1. initially clean Au(111) after adsorption of 4.6 F atoms per nm², removal of one surface atom as Au(g), 0.87 nm² surface cell: r²SCAN+rVV10 (remark: not checked against measurements; an upper bound) ΔE<sub>removal</sub> at the most favorable site found, with any ligands drawn from the surface 4.18 eV
2. SiO<sub>2</sub>(101) (α-cristobalite, 4.9 single silanols/nm²), band of the Si-O stretch of OH bonded to Hf and Si (one mode per cell) at the reacting site after the step Hf-O-H* + ZrCl4 → Hf-O-ZrCl3* + HCl (earlier: HfCl4 binds at O-H and loses Cl as HCl, then H2O replaces the grafted group's Cl with OH, releasing HCl (three times)), cell area 1.6 nm²: PBEsol (remark: not checked against measurements; the product may have lower forms; less sure, as it couples to atoms that were held) infrared band strength per cell for out-of-plane polarisation 0.7 km/mol
3. β-Si3N4(0001) with 6.0 NH2 and 6.0 NH per nm², reaction N-H* + ZrCp(NMe2)3 → N-Zr(NMe2)3* + CpH (first ligand exchange), 1.50 nm² cell: HSE06-D3(BJ)//r²SCAN+rVV10 (remark: not checked against measurements) reactant E<sub>ad</sub> (negative for exothermic adsorption) -0.86 eV, E(separated products) − E(separated reactants) 0.32 eV, E<sub>rxn</sub> at the preferred site among those considered (non-interacting reactants to non-interacting products) 0.15 eV, relative energy of the adsorbed product state before desorption (separated reactants = 0) 0.16 eV, ΔE<sub>des</sub> (gaseous product) 0.15 eV
4. bixbyite In<sub>2</sub>O<sub>3</sub>, Ga–N complex (GaIn–NO), +3 charge state, total spin 1, In site with 6 bonds to O averaging 2.19 Å, approximate point group C1: HSE06 (remark: the ground state is unsure) sum of Ga atomic spin populations 0.04 electrons, sum of In atomic spin populations 0.03 electrons, sum of N atomic spin populations 1.16 electrons, sum of O atomic spin populations 0.76 electrons
5. orthorhombic Al<sub>6</sub>Re [Cmcm, No. 63], 0.2 atomic percent excess rhenium: PBEsol + transition-state theory with r²SCAN vibrations (remark: the same calculation in r2SCAN missed its lab check on diffusion in compounds; a lower path may exist) -d ln D/d(1/k<sub>BT</sub>) at 300 °C, D being the net-transport (not tracer) diffusivity of Re along b 2.47 eV, log10 of the mass-transport (non-tracer) diffusion coefficient of Re along the b axis in cm²/s at 100 °C -35.8, log10 of the mass-transport (non-tracer) diffusion coefficient of Re along the b axis in cm²/s at 300 °C -24.1, log10 of the mass-transport (non-tracer) diffusion coefficient of Re along the b axis in cm²/s at 400 °C -20.9
6. orthorhombic HfO<sub>2</sub> [Pca2<sub>1</sub>, No. 29], W substitutional on Hf (WHf), charge 0, spin 1, about C1 symmetry, nucleus: O with 1 W at 2.09 Å and 3 Hf at 2.13 to 2.25 Å, 2.09 Å from the atom with the most spin: DD-PBE0 on HSE06 geometries (remark: the electron may be partly the host's own) ¹⁷O A<sub>iso</sub> 0.91 MHz, ¹⁷O dipolar hyperfine coupling T (A∥ = a<sub>iso</sub> + 2T) 2.56 MHz, ¹⁷O quadrupole coupling constant -2.65 MHz, atomic spin population (Voronoi partitioning) 0.058 electrons
7. clean Si(100)-p(2×2) with buckled dimers, one impact of a neutral 25 eV Kr atom, 0° off-normal, 0 K slab, initial line of flight 1.79 Å from Si in the top layer and 0.84 Å from Si at z = 1.4 Å, depth z positive into the slab from the outermost host atom: r²SCAN molecular dynamics (remark: one trajectory, not a mean) PE gain (t = 1.3 fs) 0.00 eV, PE gain (t = 9.8 fs) 0.11 eV, PE gain (t = 18.5 fs) 0.58 eV, PE gain (t = 27.2 fs) 1.82 eV, PE gain (t = 36.3 fs) 4.07 eV, PE gain (t = 46.3 fs) 6.79 eV
8. diamond (C), S–Si complex (SC–SiC), charge -1, spin 1/2, about Cs symmetry, nucleus: C with 4 C at 1.53 to 1.59 Å, 4.55 Å from the atom with the most spin: r²SCAN on HSE06 geometries atomic spin population (Voronoi partitioning) 0.016 electrons
9. amorphous ternary oxide containing gallium and zinc in a mole ratio of 5 to 1, O atom (neighbours Ga at 1.85 Å (which has 4 O), Ga at 1.86 Å (5 O), Ga at 1.92 Å (5 O)), quenched structure 5, no defects, broadening of 1 eV, energy axis shifted so the ZnO peak matches experiment: r²SCAN with a full core hole (remark: not checked against measurements; a learned potential made the glass) absolute height of the 1st of 4 peaks in the oxygen K-edge absorption spectrum 0.83 Mb, O K-edge XAS intensity at the top of peak 2 of 4 (as a cross section) 0.98 Mb, absolute height of the 3rd of 4 oxygen K-edge absorption peaks 0.68 Mb, O K-edge XAS peak cross-section (peak 4 of 4) 0.63 Mb
10. reaction 3 Al(C2H5)3(g) + 2 Ni(CO)4(g) → Ni2Al3(s) + 9 C2H4(g) + 8 CO(g) + 9/2 H2(g): ωB97M-V with measured sublimation enthalpies and rev-vdW-DF2's formation energy of the solid (remark: this method missed its lab check) enthalpy of reaction at 298 K 6.02 eV
11. a-In–Ga–Zn–O with cation ratio In:Ga:Zn = 3:2:1, Ga atom (bonded to 4 O; 3.15 Å from the defect) at an O vacancy with two H 2.1 and 4.1 Å away (charge +2; as one H on metal and a hydroxyl; the missing O was bonded to 1 In and 2 Ga; the metals nearest to the vacant site are Ga at 2.4 Å, In at 2.5 Å, Ga at 2.6 Å, In at 3.2 Å and In at 3.3 Å): r2SCAN (remark: not checked against measurements; a learned potential made the glass; without the cell's charged background, about 0.2 eV higher per unit of positive charge; with the core hole its sign may differ) initial-state Ga 1s core-level shift (CLS) from the mean Ga binding energy in the defect-free film -0.04 eV, initial-state contribution to the Ga 1s binding energy shift, referenced to the same atom with no defect present 0.34 eV
12. oxygen interstitial defect in a-In-Zn-O, In/Zn = 1/3, at the position where it settles into a peroxide moiety at charge 0, one O threefold coordinated by Zn at 1.98, 2.04 and 2.42 Å, the other twofold at 1.98 and 2.04 Å: HSE06 (remark: a learned potential made the glass; not checked against measurements, and a related check on crystals missed; the RPA puts such levels lower in energy; one site in one model; includes a lasting rearrangement of the glass) (0/−2) CTL below the CBM 0.53 eV